First-principles data

At the hybrid DFT (HSE06) level, the (100) surface of ZrMnPt2 in I4/mmm (6.0 Å film) shows an E_vac − EF of 4.10 eV.

According to WC, the Sc-Pt compound Sc3Pt2 in #164 has an electronic density of states near the Fermi level (within about 0.2 eV) of 0.542 states/eV per atom.

According to PBEsol+DMFT, a nanosheet of VSnS2Se2 in #10 (thickness 1 layer) has a largest local d moment surviving at long times in the paramagnet of 0.823 μ_B, a largest instantaneous d-shell magnetic moment of 1.921 μ_B and a ratio of the quasiparticle effective mass to the band mass of 1.827.

At the DFT (PBEsol) level, the (100) surface of YSc2N3 in Cmcm (11.4 Å film) shows an electron affinity χ of 2.63 eV.

According to DFT (r2SCAN), a neutral Ti antisite on the Rh site (TiRh) in Ti2Fe2IrRhAl2 in #115 (supercell size: 32 atoms) (remark: doubtful) has a M_tot per cell of 1.012 μ_B and a largest local magnetic moment (spin contribution) of 0.765 μ_B.

At the hybrid DFT (HSE06) level, α-strontium monouranate(11-20) (film thickness 5.8 Å) shows an electron affinity χ of 2.10 eV.

At the hybrid DFT (HSE06) level, ordered In0.2Ga0.8Sb(010) in #44 (film thickness 10.9 Å) shows a mean NN distance of 2.656 angstrom, a distance between the top and bottom atomic planes of the slab of 9.255 angstrom and a minimum interatomic distance of 2.615 angstrom.

At the DFT (r2SCAN) level, the neutral C vacancy (VC) (site 1 of 2) in Zr5C4N in #12 (supercell size: 30 atoms) shows an electronic density of states near the Fermi level (within about 0.4 eV) of 0.221 states/eV per atom.